## HfMnIrSn in F-43m
DFT-LDA results
remark: doubtful: the gap is so narrow that the bands may be crossed or inverted
calculated band gap: 0.09 eV

## NaLi3PtO4 in P1, Cm site ordering, fraction of unlike pairs = 38%
HSE06 hybrid DFT results
calculated band gap: 1.53 eV

## Cd3MgS3Te in Amm2
r2SCAN meta-GGA results
calculated band gap: 0.00 eV

## AgPbSeF in P4/nmm, ε_biax = +2% in the (001) plane
r2SCAN+rVV10 results
calculated band gap: 1.43 eV

## TbPt4Au in F-43m, in the TbNi4Au lattice
GGA-PBEsol results
calculated band gap: 0.00 eV

## Pu2C3-type diyttrium tricarbide, P = 16 GPa
HSE06 hybrid DFT results
calculated band gap: 0.00 eV
observed: Y2C3 (Pu2C3 type, I-43d) at ambient pressure: band gap 0 eV (a metal, no gap)

## Rb2K2CdP2 in R-3m
M06-2X results
calculated band gap: 2.75 eV

## VPt2S6 in R-3, alternating spin-up and spin-down (10-11) planes
PBEsol+SOC results
remark: doubtful: the cells may differ in a second way, such as a distortion that only some of them made, so their differences needn't come from the stated change
calculated band gap: 0.00 eV

## MnIrNiAl in Pmmm
rMS-RPBEl results
calculated band gap: 0.00 eV

## Sb8SeS5Te6 in Pm
TASK results
calculated band gap: 0.52 eV

## SrN6 in Fddd
B1WC results
calculated band gap: 4.93 eV

## LiTiRhPb in F-43m
HSE06 hybrid DFT results
calculated band gap: 1.47 eV

## C10H8Cl2AgI2N2 in P-1, ε_biax = -3.6% in the (001) plane
rVV10 results
calculated band gap: 0.00 eV

## Ag2ZnSiS4 in Pc, P = 3 GPa
r2SCANh results
calculated band gap: 3.04 eV
observed: Ag2ZnSiS4 (Pc) at ambient pressure: optical gap 3.28 eV

## Pt3PdSe8 in R-3m
rev-vdW-DF2 results
calculated band gap: 0.00 eV

## ordered In0.5Al0.5P in P-4m2
r2SCAN+D3(BJ) results
calculated band gap: 1.89 eV
observed: In0.5Al0.5P (alloy, F-43m): smallest direct gap 2.61 eV (film, 6e+17 carriers per cm³, p-type cladding layer in laser structure, photoreflectance)

## PbCd4S5 in R3m
HSE06 hybrid DFT results
calculated band gap: 2.14 eV

## Ru2IrO6 in P-3m1
HSE06 hybrid DFT results
calculated band gap: 0.00 eV

## Zn3AsCl3 in Pm
DD-RSH-CAM results
calculated band gap: 2.98 eV

## Mg3MnN2O in P4/mmm
TM results
calculated band gap: 0.00 eV

## CaCu3PdZn2 in Fmm2, ε_biax = +1.6% in the (001) plane
vdW-DF results
calculated band gap: 0.00 eV

## In2ZrBr2I4 in C2/m
HSE06 hybrid DFT results
calculated band gap: 2.42 eV

## C46H44N6S2 in P-1
r2SCAN+D3(BJ) results
calculated band gap: 0.95 eV

## Na2Pt3O4 in Immm
AM05 results
calculated band gap: 0.35 eV

## tetragonal molybdenum(IV) oxide, ε_biax = -0.75% in the (110) plane
HSE06 hybrid DFT results
calculated band gap: 0.00 eV

## Co2RuNi2Al5 in P4mm, [001] axis strained by -4.5%, remaining dimensions unchanged
N12 results
calculated band gap: 0.00 eV

## Pb2CaNSb in P4/mmm
OFR2 results
calculated band gap: 0.00 eV

## AlHf2NbO8 in I-4m2, -2.4% biaxial (001) strain at constant perpendicular cell length
DD-RSH-CAM results
calculated band gap: 5.28 eV

## Cd3S2Se in R3m
HSE06 hybrid DFT results
calculated band gap: 1.73 eV

## Sn4PbSiN2 in P2/m
HISS results
calculated band gap: 0.00 eV

## SnGeSSe3 in P3m1, ε_biax = +2.4% in the (0001) plane
rev-vdW-DF2 results
remark: doubtful: it relaxed to a cell whose proportions differ from the given one's by over 8%
calculated band gap: 0.00 eV

## Zn3Al2S5Se in R3
AM05 results
calculated band gap: 2.28 eV